First-principles data

DFT (r2SCAN) run on LuIn3 in Pm-3m, No. 221 finished: net moment = 0.00 μB per atom
r2SCAN+rVV10 run on Ba2Ge3Te in P21/m, No. 11 finished: net moment = 0.00 μB per atom
DFT (r2SCAN) run on Ca3SnH2 in Cmcm finished: mean electron mass = 0.31 electron masses
a learned potential, at 300 K with vibrations, on a structure that the potential relaxed and DFT didn't run on Ni4BeB4 in P-4m2, No. 115 finished: volume at 300 K with vibrations by a learned potential = 8.16 Å³ per atom
DFT (PBE) run on CsSn2Ta3O10 in Amm2, No. 38 finished: density = 7.10 g/cm³, cohesive energy = 6.27 eV/atom
r2SCAN, from the optical spectrum run on RaBaPt in R3m, No. 160, wavelength: 633, thickness: 10 finished: plasma energy of the free electrons = 2.48 eV
DFT (PBEsol) run on PbCO3 in R3m, No. 160 finished: net moment = 0.00 μB per atom
DFT (r2SCAN) run on MgCd(CO3)2 in P-1, No. 2 finished: energy of formation = -1.85 eV per atom
DFT (PBEsol) run on NaNiAs in P4/nmm, No. 129 finished: net moment = 0.00 μB per atom
r2SCAN, for the best-conducting or the mean polarisation run on ScNb3S8 in P-3m1, No. 164 finished: energy of the lowest plasmon for the best-conducting or the mean polarisation = 1.09 eV
DFT (r2SCAN) run on In2Ga4O9 in P-3c1, No. 165 finished: net moment = 0.00 μB per atom
DFT (r2SCAN) run on MgZrH4 in P4/mmm, No. 123 finished: energy above competing phases = 52 meV/atom, states at Fermi level = 0.19 per eV per atom